{"compound": "Ag2CuAuPd2Sn2", "space_group": "Pm", "system": "2/2 superlattice", "method": "GGA-PBEsol", "density [g/cm³]": 11.59, "mean distance to the nearest neighbour [Å]": 2.787, "lattice constant a [Å]": 4.919, "lattice constant b [Å]": 4.627, "lattice constant c [Å]": 11.67, "β of the conventional cell [°]": 90.15}